At the r²SCAN level, yavapaiite-type BaHfP₂O₈ (ε_[001] = +0.75%, uniaxial) shows a d_max from P to its first coordination shell of 1.552 angstrom and a mean strain normal to the load axis of -0.188 %. At the HSE06 level, LaIn4AgS8 (space group R3m) shows an enthalpy of formation of -0.89 eV per atom.